Simulation summary

| Compound | Case | Method | Remark | Segregation energy, E_seg = E(segregated) − E(most stable site in bulk W) [eV] |
|---|---|---|---|---|
| oxygen as an interstitial impurity at the asymmetric 35.4° Σ27 boundary (1 -4 1)∥(-11 -4 5) of bcc tungsten | site 1 of 88, sorted from most to least stable with an ML potential, 0.78 solute atoms nm⁻² | r2SCAN | not checked against measurements | -3.26 |